Simulation summary

Calculations on Mn2HfSr3O9 (space group P4mm) (-1.5% biaxial strain parallel to (001)) with DFT-r2SCAN yield a magnetic moment of 0.00 Bohr magnetons per atom.
Calculations on FeY2NaO6 (space group R-3) (under uniaxial strain of +3% in the [0001] direction) with WC+U yield a magnetic moment of 0.30 Bohr magnetons per atom.
With DFT-r2SCAN, we obtain for Mn2K2CsF9 (space group P-62c) a magnetic moment of 0.57 Bohr magnetons per atom.
With DFT-PBE, we obtain for TaVGe2 (space group R-3m) a magnetic moment of 0.22 Bohr magnetons per atom.
With SCAN, we obtain for infinite-layer SrFeO2 (space group P4/mmm) (spins ferromagnetic) a magnetic moment of 0.91 Bohr magnetons per atom.
Calculations on SmSbTe (space group P4/nmm) with DFT-PBEsol yield a magnetic moment of 1.78 Bohr magnetons per atom.
Calculations on AlNiF5 (space group C2/m) (-0.8% biaxial strain parallel to (001)) with DFT-r2SCAN yield a magnetic moment of 0.00 Bohr magnetons per atom.
Calculations on rutile CrO2 (under uniaxial strain of +1.5% in the [001] direction) with PBEsol+U yield a magnetic moment of 0.67 Bohr magnetons per atom. Experiment gives unstrained CrO2 (rutile, P42/mnm) a saturation moment per atom of 0.67 μB (magnetization).
Calculations on D022 Pd3V (-2.4% biaxial strain parallel to (001)) with DFT-PBE yield a magnetic moment of 0.11 Bohr magnetons per atom.
With DFT (LDA), we obtain for In2CuGeO6 (space group P-6m2) (+1.5% biaxial strain parallel to (11-20)) a magnetic moment of 0.10 Bohr magnetons per atom.
Calculations on Co4Ir2MoW (space group Amm2) with DFT-PBEsol yield a magnetic moment of 0.18 Bohr magnetons per atom.
With MS2, we obtain for MnNaH3 (space group Pm-3m) (remark: not the ground state) a magnetic moment of 0.00 Bohr magnetons per atom.
Calculations on Cu3Mn2 (space group C2/m) (under biaxial strain of +3% in the (001) plane, other dimensions fixed) with DFT-PBEsol yield a magnetic moment of 1.39 Bohr magnetons per atom.
Calculations on CdMnBa2O4 (space group P4/mmm) (under biaxial strain of +2.4% in the (001) plane, other dimensions fixed) with DFT-PBEsol yield a magnetic moment of 0.00 Bohr magnetons per atom.
Calculations on Co3Rh3Ru2 (space group P3m1) (+3% biaxial strain parallel to (0001)) with DFT-r2SCAN yield a magnetic moment of 1.00 Bohr magnetons per atom.
With optB88-vdW, we obtain for ReWS2Se2 (space group P-6m2) (P = 4 GPa) a magnetic moment of 0.07 Bohr magnetons per atom.
Calculations on Al2CuCo2 (space group I4/mmm) with DFT (LDA) yield a magnetic moment of 0.47 Bohr magnetons per atom.
With WC, we obtain for Al2Ni9Pd (space group P4/mmm) (-2% biaxial strain parallel to (001)) (remark: doubtful) a magnetic moment of 0.23 Bohr magnetons per atom.
Calculations on Mn2SrO3 (space group Cmmm) with LDA+U yield a magnetic moment of 1.48 Bohr magnetons per atom.
With DFT-PBEsol, we obtain for Ni2GeO4 (space group Fd-3m) (under biaxial strain of +1.6% in the (001) plane, other dimensions fixed) a magnetic moment of 0.57 Bohr magnetons per atom.
With PBE+U, we obtain for V3Cr4KO12 (space group R-3) a magnetic moment of 0.80 Bohr magnetons per atom.
Calculations on RhCo (space group P3m1) with DFT-r2SCAN yield a magnetic moment of 1.26 Bohr magnetons per atom.
With PBE+U, we obtain for CsK2Fe2O4 (space group Cmcm) a magnetic moment of 0.78 Bohr magnetons per atom.
Calculations on Sn2VHfS8 (space group C2/m) with DFT (LDA) yield a magnetic moment of 0.08 Bohr magnetons per atom.